{"compound": "Be", "space_group": "P6_3/mmc", "system": "under an applied pressure of 4 GPa", "method": "r2SCAN+rVV10", "density of states within about 0.2 eV of the Fermi energy [states/eV per atom]": 0.054, "intraband plasma frequency ω_p (isotropic average) [eV]": 5.992, "Drude plasma frequency for light polarized in the basal plane [eV]": 6.441, "bare c-axis plasma frequency ω_p,c [eV]": 4.974, "(ρλ)_avg over directions [10⁻¹⁶ Ω m²]": 18.64, "(ρλ)_ab [10⁻¹⁶ Ω m²]": 16.50}
{"compound": "Mo2As2O", "space_group": "R-3m", "system": "+3% uniaxial strain along [0001]", "method": "LAK", "density of states within about 0.2 eV of the Fermi energy [states/eV per atom]": 0.804, "strain energy [meV per atom]": 8.040, "uniaxial tensile stress (negative in compression) [GPa]": 4.014}